Relaxed structures from a DFT study of interstitial H near the interface of Al2O3 on In-terminated InP(001)

They can include metastable forms and reference structures, such as a clean host or a free molecule. Learned potentials proposed many of the starting structures, and made any amorphous part.

A periodic cell (Al58H3In56O98P48, charge -1), relaxed in HSE06:
263
Lattice="11.8136 0 0 0 11.8136 0 0.3338 0.4991 31.6408" pbc="T T T"
In 6.431 5.717 0.02
In 0.503 0.117 0.091
O 7.879 10.814 0.104
In 8.972 3.068 0.166
In 2.741 3.322 0.246
In 11.479 6.319 0.178
In 6.078 0.019 0.444
In 8.921 9.222 0.929
In 2.931 9.098 0.992
P 4.516 4.744 1.553
P 7.412 1.769 1.709
P 10.277 4.657 1.699
P 1.536 1.704 1.819
P 1.356 7.419 1.832
P 7.318 7.477 1.785
P 10.639 10.765 1.881
P 4.545 10.637 2.047
In 8.964 0.304 3.225
In 11.81 3.193 3.179
In 5.876 3.254 3.156
In 3.055 6.073 3.21
In 8.866 6.108 3.29
In 11.842 9.079 3.339
In 2.983 0.349 3.406
In 5.971 8.986 3.38
P 1.541 4.612 4.639
P 7.362 4.641 4.717
P 7.497 10.566 4.694
P 4.512 1.81 4.778
P 10.363 1.778 4.759
P 10.403 7.541 4.767
P 4.411 7.578 4.783
P 1.551 10.551 4.767
In 5.984 0.236 6.169
In 11.831 0.212 6.186
In 8.83 3.194 6.22
In 5.945 6.123 6.232
In 8.937 9.069 6.196
In 2.924 3.241 6.293
In 0.148 6.022 6.281
In 3 9.113 6.271
P 1.546 1.598 7.662
P 7.426 1.681 7.71
H 1.417 4.596 7.697
P 4.499 4.658 7.714
P 10.26 4.702 7.658
P 7.411 7.645 7.676
P 1.511 7.655 7.71
P 4.521 10.582 7.687
P 10.363 10.571 7.686
In 0.275 3.43 8.909
In 2.946 6.097 9.129
In 3.014 0.197 9.171
In 8.97 0.284 9.197
In 5.967 3.186 9.17
In 8.866 6.173 9.163
In 5.963 9.107 9.178
In 11.842 9.117 9.165
P 10.514 1.816 10.536
P 4.468 1.719 10.641
P 4.482 7.588 10.617
P 7.46 10.589 10.636
P 1.53 4.718 10.732
P 7.434 4.676 10.653
P 10.385 7.615 10.65
P 1.502 10.577 10.656
In 8.986 3.188 12.035
In 5.991 0.271 12.091
In 11.831 0.286 12.097
In 2.996 3.203 12.115
In 5.971 6.158 12.128
In 2.978 9.05 12.052
In 8.909 9.092 12.109
In 11.847 6.162 12.178
P 7.479 1.78 13.544
P 4.466 10.549 13.465
P 1.498 1.77 13.596
P 10.383 4.647 13.632
P 4.492 4.659 13.593
P 7.49 7.594 13.636
P 1.52 7.657 13.64
P 10.357 10.577 13.592
In 3.033 0.242 14.902
In 8.909 0.294 15.039
In 2.999 6.117 15.039
In 5.984 9.175 14.951
In 5.963 3.181 15.053
In 11.767 9.064 15.101
In 11.841 3.202 15.153
In 8.946 6.083 15.156
P 4.641 1.481 16.439
P 4.605 7.589 16.43
P 1.413 10.749 16.382
P 7.279 10.767 16.457
P 10.392 1.657 16.633
P 7.428 4.583 16.636
P 1.563 4.696 16.589
P 10.491 7.465 16.716
In 2.954 9.105 17.438
In 8.802 9.11 17.524
In 3.038 2.929 17.648
In 6.307 6.432 17.956
In 8.821 2.975 18.148
In 0.299 0.454 18.156
In 6.034 0.345 18.437
In 0.462 6.159 18.442
O 1.485 7.938 18.367
O 7.287 8.1 18.592
O 1.493 2.03 18.776
O 7.75 1.397 19.142
O 4.408 3.301 19.161
H 9.582 4.021 19.294
O 2.687 10.115 19.307
O 8.618 10.214 19.349
O 3.34 5.966 19.68
Al 1.31 8.987 19.748
O 4.311 0.662 19.756
O 5.628 10.238 19.812
O 0.658 4.587 19.902
Al 7.127 9.281 19.912
Al 4.561 4.804 20.004
O 6.032 5.812 19.958
O 11.424 9.341 20.014
O 11.5 11.787 20.075
Al 1.091 2.912 20.234
Al 10.084 10.639 20.321
Al 3.97 10.826 20.32
O 11.688 6.93 20.622
Al 4.349 2.214 20.742
Al 7.928 1.407 20.952
O 11.383 2.454 21.011
O 6.218 2.166 21.125
O 2.237 8.306 21.105
O 2.56 2.915 21.229
Al 3.04 6.78 21.152
O 9.493 0.434 21.33
Al 0.391 5.481 21.388
O 7.124 8.212 21.377
Al 6.159 6.695 21.529
Al 10.941 8.323 21.5
O 4.714 3.996 21.59
O 9.538 9.522 21.597
O 8.498 3.043 21.697
Al 11.341 0.779 21.783
O 3.152 10.631 21.984
Al 10.223 3.237 22.135
Al 6.658 3.656 22.125
O 2.056 5.624 22.134
O 4.498 6.883 22.138
O 7.27 11.948 22.138
O 4.242 1.151 22.341
O 10.875 4.872 22.4
O 1.204 0.886 22.546
O 6.876 5.422 22.547
Al 3.019 4.056 22.591
O 9.828 7.371 22.633
Al 2.128 9.239 22.625
Al 8.436 8.549 22.672
O 0.311 9.031 22.686
Al 5.917 1.056 22.808
Al 8.918 11.505 23.002
Al 2.819 12.118 22.992
O 10.814 11.442 23.19
O 10.93 2.288 23.455
O 6.458 2.655 23.57
Al 10.193 6.006 23.652
O 1.567 3.701 23.767
O 2.852 8.084 23.783
O 8.503 9.965 23.845
O 4.1 4.73 23.873
Al 0.982 2.017 23.954
Al 3.777 6.543 23.975
O 7.567 7.692 24.018
Al 11.735 10.204 23.974
O 8.781 1.092 24.155
Al 7.17 6.005 24.246
O 1.751 10.311 24.23
O 8.873 5.184 24.45
O 2.744 1.206 24.542
O 6.104 0.416 24.582
O 11.666 6.338 24.599
Al 7.279 1.718 24.793
Al 1.133 5.084 24.866
O 5.272 6.834 24.86
Al 10.23 1.638 25.113
Al 2.361 8.951 25.245
Al 8.135 8.948 25.282
O 12.016 1.414 25.416
Al 4.981 4.541 25.391
O 6.721 4.75 25.414
O 2.565 5.937 25.381
O 10.958 9.557 25.412
O 6.322 9.561 25.585
O 9.406 7.582 25.754
Al 8.454 4.126 25.907
Al 11.321 7.753 25.875
O 10.156 3.32 25.986
Al 3.646 1.385 26.064
O 4.559 2.954 26.13
Al 5.371 8.158 26.054
Al 6.043 11.238 26.061
O 7.778 2.488 26.231
O 1.205 8.302 26.375
O 3.69 8.738 26.358
O 9.687 0.463 26.498
O 0.996 4.273 26.45
O 4.532 11.811 26.74
O 8.555 9.721 26.882
Al 10.233 10.516 26.884
Al 0.711 0.971 27.002
O 4.458 5.316 27.007
Al 2.577 5.079 27.142
Al 11.373 3.587 27.248
O 11.058 6.533 27.206
Al 9.294 6.643 27.24
O 6.526 7.449 27.245
O 12.027 11.17 27.244
O 2.352 1.429 27.308
O 8.602 5.052 27.442
O 6.899 12.085 27.41
Al 8.385 1.292 27.598
Al 2.563 8.078 27.745
Al 4.771 3.637 27.892
O 11.5 1.99 28.045
O 1.891 6.42 28.107
Al 7.631 8.864 28.244
Al 5.521 6.322 28.267
O 3.034 3.785 28.36
O 10.785 9.428 28.416
O 4.123 7.538 28.534
Al 5.358 12.166 28.54
O 4.85 2.069 28.623
O 6.117 4.624 28.638
Al 12.054 6.13 28.569
O 6.059 9.676 28.616
O 8.508 2.685 28.744
O 8.813 7.48 28.656
O 11.649 4.426 28.822
O 1.973 9.522 28.845
Al 0.381 10.366 28.777
Al 3.031 1.918 28.942
Al 7.843 4.26 28.917
O 9.188 12.145 29.049
O 3.664 11.939 29.329
Al 10.647 1.223 29.43
Al 5.147 8.547 29.562
Al 9.982 8.409 29.673
O 8.452 9.554 29.734
O 11.447 7.111 29.817
O 6.082 7.083 29.935
O 11.771 11.705 29.908
Al 3.003 10.497 29.961
Al 8.022 11.213 29.992
O 6.423 12.028 30.026
O 1.698 2.136 30.13
Al 0.546 3.487 30.185
O 8.086 4.83 30.624
O 10.874 2.497 30.723
O 4.146 9.366 30.704
H 4.223 3.029 30.839
O 1.266 4.73 31.196
O 10.346 8.457 31.42
O 2.1 10.832 31.418

A periodic cell (Al116H5In112O196P96, charge +1), relaxed in HSE06:
525
Lattice="11.8136 11.8136 0 -11.8136 11.8136 0 0.3338 0.4991 31.6408" pbc="T T T"
In -5.362 5.718 0.004
In -5.397 17.526 0.005
In -2.829 3.06 0.144
O -3.957 10.813 0.102
O 7.861 10.826 0.099
In 0.512 11.942 0.067
In -11.3 11.955 0.062
In -2.881 14.842 0.093
In 2.743 3.32 0.226
In -0.313 6.3 0.162
In 2.735 15.117 0.207
In -0.329 18.121 0.159
In -5.757 11.829 0.433
In 6.064 11.845 0.428
In -2.897 9.221 0.88
In 8.912 9.226 0.88
In -8.891 9.095 0.975
In 2.938 9.093 0.98
P 4.535 16.531 1.548
P 4.514 4.745 1.567
P -1.61 16.473 1.631
P -1.519 4.646 1.697
P -4.407 13.571 1.7
P 7.424 13.578 1.702
P 1.545 1.71 1.82
P 1.367 7.417 1.841
P -4.487 7.474 1.778
P 7.303 7.491 1.76
P 10.634 10.765 1.848
P 1.537 13.53 1.822
P 1.357 19.227 1.846
P -1.181 10.766 1.855
P -7.272 10.619 2.049
P 4.541 10.645 2.047
In -0.117 14.987 3.054
In -5.917 15.075 3.141
In 5.945 15.099 3.142
In 0.014 3.196 3.183
In 3.062 6.074 3.22
In -2.857 12.103 3.199
In 8.98 12.116 3.2
In -2.994 17.91 3.244
In 3.14 17.924 3.158
In -2.942 6.093 3.252
In 0.041 9.102 3.302
In 0.042 20.932 3.311
In -5.829 8.983 3.362
In 5.97 8.988 3.358
In -8.839 12.142 3.382
In 2.945 12.129 3.386
P 1.329 16.606 4.472
P -1.436 1.768 4.748
P -4.401 4.635 4.745
P 1.546 4.622 4.687
P -1.444 7.584 4.723
P -4.315 10.563 4.691
P 7.513 10.557 4.672
P 4.585 13.548 4.719
P -7.277 13.588 4.744
P -1.448 13.589 4.736
P -4.436 16.449 4.736
P -1.48 19.413 4.699
P -7.379 7.577 4.794
P 4.427 7.583 4.783
P 1.553 10.542 4.794
P -10.263 10.557 4.791
H 1.875 15.567 5.277
In 0.036 0.25 6.198
In -2.907 3.193 6.239
In 3.006 3.19 6.216
In -5.817 6.141 6.211
In 0.081 6.123 6.168
In 5.944 6.121 6.229
In -2.874 9.097 6.204
In 8.919 9.092 6.209
In -5.818 12.038 6.17
In 6.045 11.993 6.184
In 0.034 12.056 6.163
In -2.94 15.009 6.22
In -0.009 17.994 6.208
In -8.811 9.101 6.268
In 3.013 9.087 6.277
In 3.394 14.698 6.582
P 1.53 1.707 7.681
P -1.407 4.674 7.678
P 4.47 4.657 7.704
P -4.365 7.635 7.686
P 1.518 7.601 7.698
P 7.433 7.619 7.678
P -7.303 10.583 7.684
P -1.411 10.585 7.679
P 4.518 10.58 7.693
P 10.393 10.567 7.679
P -4.378 13.508 7.697
P 1.523 13.485 7.724
P 7.447 13.507 7.706
P -1.426 16.471 7.681
P 1.515 19.412 7.693
P 4.556 16.527 7.783
In 0.057 3.185 9.16
In 3.003 6.133 9.171
In -2.871 6.16 9.151
In -5.847 9.102 9.169
In 0.044 9.09 9.157
In 5.971 9.085 9.178
In -8.803 12.049 9.157
In -2.892 12.042 9.168
In 3.022 11.999 9.213
In 8.933 12.031 9.179
In -5.857 14.997 9.164
In 0.053 15.019 9.182
In 6.031 14.99 9.236
In -2.896 17.966 9.157
In 2.978 17.965 9.204
In 0.04 20.907 9.166
P -1.404 1.7 10.645
P 1.511 4.68 10.64
P -7.312 7.601 10.642
P 4.497 7.591 10.641
P -4.365 10.565 10.643
P 7.449 10.558 10.647
P -7.337 13.53 10.635
P -1.405 13.513 10.641
P 4.487 13.528 10.648
P -4.368 16.486 10.624
P -1.416 19.42 10.648
P 1.514 22.39 10.626
P -4.329 4.696 10.657
P -1.411 7.618 10.652
P 1.504 10.558 10.653
P 1.514 16.492 10.66
In -2.855 3.206 12.112
In 2.99 3.203 12.092
In 5.99 6.137 12.14
In 2.978 9.046 12.078
In -2.902 9.078 12.12
In 8.913 9.07 12.122
In -5.829 12.076 12.098
In 5.995 12.065 12.112
In -2.878 15.023 12.091
In 3 15.013 12.108
In 2.972 20.878 12.066
In -5.822 6.149 12.15
In 0.055 6.142 12.153
In 0.047 12.04 12.162
In 11.866 12.035 12.153
In 0.044 17.96 12.165
P -7.346 10.546 13.47
P 4.468 10.541 13.475
P 1.504 1.773 13.587
P 4.485 4.648 13.576
P -1.404 4.65 13.635
P -4.316 7.588 13.643
P 1.52 7.633 13.63
P 7.495 7.579 13.638
P 10.354 10.549 13.609
P -1.462 10.552 13.613
P -4.352 13.576 13.558
P 1.505 13.586 13.592
P 7.466 13.576 13.565
P -1.416 16.456 13.627
P 4.491 16.466 13.582
P 1.523 19.453 13.624
In -8.778 12.057 14.911
In 3.037 12.054 14.916
In 3.005 6.107 15.046
In -5.83 9.17 14.964
In 5.988 9.163 14.964
In 3.004 17.926 15.047
In -0.043 9.037 15.118
In -2.906 12.102 15.059
In 8.913 12.096 15.06
In -5.868 14.987 15.067
In 5.949 14.987 15.073
In -0.042 20.85 15.117
In 0.034 3.192 15.171
In -2.855 6.078 15.171
In 0.028 15.009 15.17
In -2.857 17.889 15.169
P 4.605 7.581 16.433
P 1.408 10.744 16.375
P -7.169 13.282 16.447
P 4.644 13.282 16.449
P 4.605 19.397 16.433
P 1.409 22.558 16.374
P -4.545 10.77 16.461
P 7.271 10.766 16.46
P 1.566 4.691 16.592
P -1.419 13.464 16.636
P 10.397 13.462 16.636
P -4.387 16.39 16.629
P 7.43 16.392 16.631
P 1.563 16.507 16.589
P -1.319 7.456 16.729
P -1.317 19.266 16.726
In 2.958 9.106 17.442
In 2.958 20.921 17.442
In -3.012 9.112 17.529
In 8.804 9.109 17.529
In -8.773 14.736 17.657
In 3.038 14.737 17.657
In -5.503 6.428 17.962
In 6.311 6.427 17.962
In 0.306 0.443 18.169
In 0.305 12.257 18.168
In -2.994 14.784 18.156
In 8.821 14.782 18.155
O 1.479 7.946 18.356
O 1.48 19.76 18.357
In 0.477 6.157 18.462
In 6.035 12.149 18.466
In -5.78 12.151 18.465
In 0.477 17.971 18.463
O -4.533 8.105 18.587
O 7.282 8.103 18.587
O 1.488 2.029 18.773
O 1.487 13.844 18.774
O -4.061 13.208 19.144
O 7.752 13.207 19.144
O -7.402 15.117 19.158
O 4.408 15.118 19.158
H -2.226 4.033 19.279
O -9.132 10.122 19.301
O 2.681 10.122 19.299
O -3.201 10.218 19.346
O 8.614 10.217 19.345
H -2.227 15.847 19.279
O 3.332 5.967 19.674
Al 1.302 8.99 19.745
O 3.331 17.782 19.676
Al 1.303 20.803 19.747
O -6.186 10.249 19.804
O 5.627 10.249 19.803
O -7.511 12.48 19.753
O 4.302 12.48 19.753
O 0.658 4.583 19.904
Al -4.689 9.283 19.913
Al 7.125 9.282 19.912
O 0.659 16.397 19.905
Al 4.554 4.806 20.004
O -0.399 9.34 20.004
Al 4.553 16.62 20.005
O -5.787 17.626 19.955
O 6.026 17.627 19.956
O -0.398 21.153 20.004
O -0.315 11.786 20.077
O 11.498 11.786 20.077
Al 1.089 2.908 20.237
Al 1.088 14.722 20.239
Al -1.736 10.641 20.323
Al 10.078 10.641 20.323
Al -7.852 10.831 20.322
Al 3.961 10.831 20.321
O -0.123 6.929 20.615
O -0.122 18.742 20.616
Al -7.466 14.03 20.746
Al 4.346 14.03 20.747
O -0.436 2.454 21.006
Al -3.886 13.222 20.959
Al 7.927 13.221 20.958
O -0.436 14.268 21.009
Al 3.037 6.783 21.148
O 2.235 8.31 21.096
O -5.597 13.98 21.124
O 6.215 13.98 21.123
O 2.236 20.123 21.099
O 2.56 2.916 21.226
O 2.559 14.729 21.228
Al 3.037 18.596 21.151
O -2.323 12.248 21.331
O 9.49 12.247 21.331
Al 0.391 5.48 21.39
O -4.695 8.215 21.375
O 7.119 8.215 21.374
Al 0.392 17.293 21.392
Al -5.658 6.697 21.53
Al 6.156 6.697 21.529
Al -0.878 8.323 21.494
Al -0.877 20.137 21.495
O -2.282 9.523 21.595
O -7.102 15.81 21.588
O 4.711 15.811 21.589
O -2.281 21.334 21.593
O -3.317 14.859 21.695
O 8.496 14.859 21.692
Al -0.478 12.596 21.789
Al 11.335 12.597 21.791
O -8.666 10.632 21.98
O 3.146 10.634 21.979
Al -1.594 3.239 22.132
O 2.055 5.626 22.132
O 4.495 6.884 22.132
O 7.267 11.95 22.142
O -4.546 11.95 22.144
Al -1.593 15.053 22.135
Al -5.158 15.471 22.124
Al 6.655 15.472 22.122
O 2.056 17.439 22.134
O 4.495 18.697 22.135
O -7.574 12.964 22.341
O 4.238 12.964 22.341
O -0.941 4.873 22.399
O -0.94 16.687 22.4
O -10.612 12.702 22.545
O 1.201 12.703 22.547
O -4.939 17.238 22.544
O 6.875 17.238 22.545
Al 3.016 4.058 22.589
O -1.99 7.371 22.627
Al 2.124 9.24 22.619
Al 3.017 15.872 22.592
O -1.988 19.185 22.629
Al 2.125 21.053 22.622
Al -3.382 8.552 22.673
Al 8.433 8.551 22.672
O 0.306 9.035 22.678
O 0.307 20.847 22.679
Al -5.9 12.871 22.813
Al 5.913 12.872 22.812
Al -2.9 11.508 23.008
Al 8.913 11.508 23.007
Al -8.998 12.117 22.992
Al 2.814 12.117 22.993
O -1.004 11.446 23.195
O 10.809 11.445 23.195
O -0.887 2.285 23.449
O -0.887 14.103 23.454
Al -1.622 6.008 23.647
O -5.357 14.473 23.57
O 6.455 14.473 23.569
Al -1.62 17.822 23.649
O 1.564 3.705 23.764
O 2.85 8.086 23.777
O -3.312 9.967 23.848
O 8.503 9.967 23.846
O 1.565 15.519 23.768
O 2.849 19.897 23.781
O 4.097 4.732 23.87
O 4.098 16.546 23.872
Al 0.981 2.021 23.951
Al 3.775 6.545 23.969
O -4.252 7.696 24.02
O 7.564 7.696 24.019
Al -0.081 10.206 23.969
Al 0.98 13.835 23.952
Al 3.776 18.359 23.971
Al -0.081 22.018 23.97
Al -4.64 6.005 24.242
O 1.749 10.314 24.224
O -3.037 12.909 24.164
O 8.776 12.91 24.16
Al -4.642 17.82 24.242
O 1.749 22.125 24.227
O -2.94 5.187 24.449
O -2.94 17.001 24.449
O -9.072 13.02 24.541
O 2.741 13.021 24.543
O -0.151 6.345 24.595
O -5.714 12.237 24.59
O 6.098 12.239 24.588
O -0.148 18.155 24.598
Al -4.539 13.54 24.798
Al 7.274 13.541 24.796
Al 1.129 5.089 24.86
O 5.269 6.833 24.858
Al 1.133 16.902 24.867
O 5.268 18.643 24.865
Al -1.585 13.455 25.112
Al 10.229 13.454 25.108
Al 2.36 8.954 25.239
Al 2.36 20.766 25.243
Al -3.681 8.952 25.285
Al 8.134 8.953 25.283
O 0.2 1.425 25.415
O 2.562 5.941 25.378
O -0.856 9.561 25.41
O 0.2 13.24 25.417
Al -6.834 16.363 25.386
Al 4.98 16.368 25.39
O -5.093 16.567 25.413
O 6.722 16.567 25.415
O 2.567 17.75 25.386
O -0.855 21.373 25.411
O -5.491 9.566 25.595
O 6.324 9.568 25.59
O -2.412 7.588 25.755
O -2.41 19.401 25.753
Al -3.361 4.129 25.904
Al -0.494 7.758 25.869
Al -3.362 15.944 25.902
Al -0.493 19.571 25.87
O -1.663 3.32 25.985
Al 5.372 8.162 26.044
O -1.662 15.135 25.991
Al -6.441 8.159 26.051
Al -5.77 11.244 26.066
Al 6.043 11.245 26.063
Al -8.168 13.203 26.058
Al 3.647 13.206 26.058
O -7.26 14.776 26.132
O 4.555 14.779 26.135
O -4.042 14.308 26.243
O 7.771 14.307 26.241
O 0.99 4.282 26.448
O 1.205 8.309 26.375
O 3.692 8.742 26.352
O 1.205 20.118 26.378
O 3.691 20.554 26.357
O -2.125 12.285 26.509
O 9.689 12.283 26.502
O 0.994 16.094 26.455
O 4.535 11.823 26.75
O -7.279 11.822 26.751
O -3.256 9.724 26.891
O 8.557 9.724 26.889
Al -1.581 10.519 26.879
Al 10.233 10.519 26.879
Al 0.71 0.976 26.997
O 4.452 5.324 27.005
Al 0.714 12.789 26.997
O 4.459 17.135 27.017
Al 2.573 5.085 27.132
Al 2.578 16.897 27.14
Al -0.444 3.591 27.242
O -0.758 6.539 27.201
Al -2.521 6.645 27.236
O 6.521 7.459 27.249
O 0.213 11.176 27.241
Al -0.441 15.404 27.245
O -0.759 18.348 27.2
Al -2.522 18.46 27.235
O 0.211 22.99 27.24
O -5.289 7.457 27.254
O -9.463 13.246 27.306
O 2.353 13.249 27.307
O -3.21 5.053 27.442
O -4.915 12.088 27.421
O 6.899 12.088 27.418
O -3.216 16.869 27.439
Al -3.431 13.113 27.601
Al 8.385 13.109 27.595
Al 2.565 8.084 27.737
Al 2.565 19.896 27.742
Al -7.051 15.461 27.886
Al 4.772 15.46 27.892
O -0.305 1.999 28.051
O 1.897 6.425 28.103
O -0.3 13.811 28.055
O 1.897 18.236 28.11
Al 7.639 8.863 28.247
Al 5.51 6.33 28.259
Al -4.171 8.862 28.25
Al 5.518 18.14 28.267
O 3.024 3.792 28.362
O -1.023 9.427 28.416
O 3.032 15.606 28.371
O -1.025 21.243 28.418
O 4.122 7.553 28.536
Al -6.462 12.185 28.534
Al 5.353 12.18 28.532
O 4.125 19.363 28.539
Al 0.245 6.135 28.552
O 6.082 9.687 28.643
O -6.968 13.898 28.632
O 4.85 13.895 28.634
O -5.707 16.447 28.636
O 6.121 16.442 28.647
Al 0.244 17.948 28.553
O -2.995 7.475 28.662
O -5.726 9.682 28.651
O -2.997 19.292 28.658
O -0.167 4.433 28.82
O 1.978 9.528 28.847
Al 0.388 10.364 28.765
O -3.304 14.506 28.766
O 8.528 14.501 28.757
O -0.169 16.246 28.824
O 1.973 21.342 28.847
Al 0.383 22.184 28.77
Al -8.784 13.739 28.932
Al 3.032 13.737 28.933
Al -3.984 16.081 28.899
Al 7.848 16.074 28.909
O -2.633 12.146 29.058
O 9.181 12.141 29.051
O -8.154 11.951 29.334
O 3.659 11.951 29.333
Al -1.166 13.026 29.419
Al 10.637 13.039 29.419
Al -6.663 8.552 29.567
Al 5.15 8.555 29.561
Al -1.816 8.4 29.67
Al -1.821 20.218 29.668
O -0.35 7.11 29.811
O -3.341 9.549 29.756
O 8.465 9.549 29.756
O -0.354 18.925 29.808
O -5.739 7.082 29.947
O 6.073 7.085 29.938
O -0.033 11.706 29.902
O -0.041 23.529 29.902
Al -8.813 10.505 29.955
Al 3.003 10.505 29.958
Al -3.81 11.207 29.98
Al 8.005 11.209 29.979
O -5.402 12.04 30.027
O 6.413 12.041 30.025
O 1.715 2.152 30.148
Al 0.549 3.496 30.171
O 1.718 13.967 30.154
Al 0.541 15.304 30.173
O -3.72 4.829 30.627
O -3.752 16.648 30.613
O -0.928 2.494 30.726
O -7.67 9.373 30.706
O 4.15 9.376 30.707
O -0.932 14.297 30.722
H 4.277 14.842 30.866
H -7.549 14.861 30.858
O 1.262 4.733 31.205
O 1.257 16.537 31.212
O -1.453 8.434 31.426
O -9.713 10.842 31.421
O 2.108 10.841 31.428
O -1.452 20.258 31.423
